BaAs2B2O7 in R32; PET-OMAD-S (machine-learned potential); c44 22.49 GPa; νH 0.316; longitudinal wave speed cL in a polycrystal 5.494 km/s; S-wave velocity of the polycrystalline material 2.849 km/s; Debye temperature from elastic wave velocities 404.8 K
Nb3VC2N2 in R-3m; PET-OMat-S (machine-learned potential); c44 179.5 GPa; νH 0.283; longitudinal wave speed cL in a polycrystal 8.041 km/s; S-wave velocity of the polycrystalline material 4.426 km/s; Debye temperature from elastic wave velocities 666.5 K